Computed values

1. CaZrTeO<sub>6</sub> (space group P312, No. 149): r²SCAN formation energy -2.51 eV/atom
2. Pa3Al (space group I4/mmm), (110) surface: r²SCAN+rVV10 vacuum work function 3.68 eV
3. Sc3Mg2Hf2Al13 (space group P4mm): r²SCAN cell volume per atom 17.5 Å3/atom
4. K2ZnSiO4 (space group I-4): DD-r²SCANH with spin-orbit coupling theoretical electronic band gap 7.64 eV
5. CsV<sub>3</sub>SnSb<sub>4</sub> (space group P6/mmm, No. 191): r²SCAN+rVV10 cell volume per atom 26.9 Å3/atom
6. NaLuO2 (space group C2): HSE theoretical minimum vertical gap between the valence and conduction bands 5.71 eV
7. Na<sub>3</sub>ScBr<sub>6</sub> (space group C2, No. 5): HSE theoretical electronic band gap 4.69 eV
8. WIr (space group P4/mmm), (101) surface: GGA-PBE surface energy 2.70 J/m²
9. Tm<sub>3</sub>B<sub>2</sub>N<sub>4</sub> (space group Immm, No. 71), (110) surface: RPBE activation barrier E<sub>a</sub> for dissociating gaseous NH<sub>3</sub> on the surface, calculated with the RPBE functional 0.00 eV, RPBE activation energy for NH<sub>3</sub>* dissociation 0.41 eV, RPBE transition-state energy for NH<sub>3</sub> dissociation -0.48 eV, RPBE molecular adsorption energy of NH<sub>3</sub> -0.89 eV, E<sub>ads</sub>(dissociated NH<sub>3</sub>, adjacent fragments, RPBE) -1.98 eV
10. Si: the Si(001) surface with 4 O added, structure 1b1fb5: our DFT code (PBEsol) net change in energy since the start -2.05 eV
11. Rb<sub>2</sub>PdF<sub>6</sub> (space group Fm-3m, No. 225): r²SCAN total magnetic moment per atom 0.00 μ_B/atom
12. Ga2O3, doped with 10^16.7 cm⁻³ Mg, grown at 1000 °C with anion share 1 and 10^−2 bar of hydrogen, annealed at 700 °C: HSE with 33% exact exchange (remark: hydrogen from H2 or its compound with the anion, whichever gives it the lower chemical potential) acceptor ionization energy 1.25 eV
13. Al<sub>2</sub>V<sub>2</sub>Re<sub>2</sub>O<sub>15</sub> (space group R-3m, No. 166): LDA cell volume per atom 15.5 Å3/atom
14. Gd2Ni (space group R-3m): r²SCAN formation energy -0.10 eV/atom
15. WB2P4 (space group P63mc): r²SCAN total magnetic moment per atom 0.00 μ_B/atom
16. Ra<sub>2</sub>ZnMoO<sub>6</sub> (space group Fm-3m, No. 225): r²SCAN cell volume per atom 13.9 Å3/atom
17. HO–Si(O)–S–Si–SH surface dimer at +0.5% strain: GGA-PBE destabilization energy from strain and crowding 1.03 eV per dimer, IE 5.02 eV
18. GaP, doped with 10^18.25 cm⁻³ Mg, grown at 850 °C with anion share 0.7: our DFT code (r²SCAN) log10 of the p-type carrier density in 1/cm³ 18.15, acceptor ionization energy 0.0392 eV, log10 of the compensating charge density in cm⁻³ 12.98, μ − μ<sub>sat</sub> -0.289 eV
19. Mg<sub>10</sub>Pd<sub>11</sub>Au<sub>2</sub> (space group I4/mmm, No. 139): r²SCAN density 8.25 g/cm^3, formation energy with respect to competing phases 34 meV/atom, cohesive energy per atom 3.65 eV/atom, electronic density of states at the Fermi level N(E<sub>F</sub>) 0.32 per eV per atom
20. CuXeI (space group P4/nmm, No. 129), (103) surface: r²SCAN+D4 surface energy 0.09 J/m²
21. Ti<sub>3</sub>Nb<sub>2</sub>Sn<sub>3</sub> (space group P6<sub>3</sub>/mcm, No. 193): r²SCAN formation energy -0.28 eV/atom
22. Li<sub>2</sub>W<sub>2</sub>O<sub>7</sub> (space group I4/mmm, No. 139), (010) surface: r²SCAN+rVV10 E<sub>vac</sub> − E<sub>VBM</sub> (semilocal DFT) 9.16 eV, electron affinity at the semilocal level 7.67 eV
23. h-BN with C substituting for B at (0,-1), (1,-1) and (1,1) and for N at (0,-2), (0,0) and (1,0): our DFT code (HSE06) no-phonon line energy 1.895 eV, Huang-Rhys coupling constant S 2.71, permanent dipole difference of the optical transition 13.0 D, triplet-state energy 1.46 eV
24. MoTe<sub>2</sub> containing 10^19.8 Zr atoms/cm³, grown at 800 °C and anion richness 0.76 (0 = anion-poor, 1 = anion-rich): VASP (PBEsol) (remark: in holes, at the solubility limit) log10 of the doping limit in cm⁻³ 18.70
25. NC-Si-CH<sub>2</sub>-Si(O)(O)-F dimer configuration (ε = −1%): Quantum ESPRESSO (PBE, equivalent core) ΔE<sub>B</sub>(O 1s) -0.22 eV, right-atom Si 2p core level shift 3.64 eV
26. thenardite (Na2SO4) (space group Fddd), ion: Na, by: vacancy: the learned potential PET-MAD (on structures that it relaxed and DFT didn't) sodium vacancy migration energy E<sub>m</sub> (machine-learning interatomic potential) 0.10 eV, Na vacancy migration barrier for 3D diffusion (machine-learning potential) 0.83 eV
27. WSe<sub>2</sub> containing 10^19.7 Ta atoms/cm³, grown at 1100 °C and anion richness 0.3 (0 = anion-poor, 1 = anion-rich): VASP (PBEsol with hybrid band edges) (remark: an upper limit) log10 of the compensating charge density in cm⁻³ 12
28. La2CI2 (space group R-3m): r²SCAN+rVV10 density 5.73 g/cm^3, formation energy with respect to competing phases 168 meV/atom, cohesive energy per atom 4.91 eV/atom
29. Ag(100)|MgO|NiO|MgO at −1.5% strain: VASP (PBE+U) workfunction 2.96 eV, E<sub>ordering</sub> 63.3 meV, ideal work of separation 0.332 J/m²
30. Ti<sub>2</sub>Mo<sub>5</sub>S<sub>13</sub> (space group R3, No. 146): r²SCAN total magnetic moment per atom 0.00 μ_B/atom
31. SrCu (space group P6<sub>3</sub>/mmc, No. 194): GGA-PBEsol density 4.20 g/cm^3, electronic density of states at the Fermi level N(E<sub>F</sub>) 0.58 per eV per atom
32. Ba<sub>4</sub>Al<sub>5</sub> (space group P6<sub>3</sub>/mmc, No. 194): r²SCAN cell volume per atom 32.2 Å3/atom